First-principles data

r2SCAN predicts that TaZnAl (space group Cmcm) has a calculated energy gap of 0.00 eV.
r2SCAN gives elpasolite Rb$_2$NaYF$_6$ (space group #225) a D$_{calc}$ of 3.84 g/cm³, a signed distance to the hull of all other phases (positive above) of 2 meV atom⁻¹ and an E$_{coh}$ per atom of 4.77 eV per atom.
DD-r2SCANH with spin-orbit coupling gives rhombohedral Cs1 I3 Pb1 (space group #148) a calculated energy gap of 3.81 eV.
r2SCAN+rVV10 predicts that monoclinic Cs2 O1 Se2 Sn1 (space group #12) has a formation enthalpy of -1.34 eV per atom.
PBEsol gives orthorhombic Pt4 Sc3 Si4 (space group #71) a mean atomic volume of 15.9 A^3/atom.
r2SCAN+U gives rhombohedral Al1 Cr1 F6 (space group #148) a formation enthalpy of -3.46 eV per atom.
r2SCAN+rVV10 gives orthorhombic Ag1 In1 La2 S2 Se3 (space group #36) a mean atomic volume of 23.9 A^3/atom.
r2SCAN+U+rVV10 gives MnVO4 (space group C2/m) a mean atomic volume of 11.8 A^3/atom.
r2SCAN+D4 predicts that hexagonal LiBrO$_4$·3H$_2$O (space group #186) has a formation enthalpy of -0.81 eV per atom.
r2SCAN+rVV10 predicts that monoclinic F4 H2 Mg1 (space group #14) has a formation enthalpy of -2.60 eV per atom.
HSE06 predicts that RbSnBi (space group P63mc) has a magnetization M of 0.00 Bohr magnetons per atom.
r2SCAN+U+rVV10 fit to orders, Monte Carlo gives NiInCl3 (space group Pm-3m) an antiferromagnetic ordering temperature T_N by total-energy mapping of 369 K.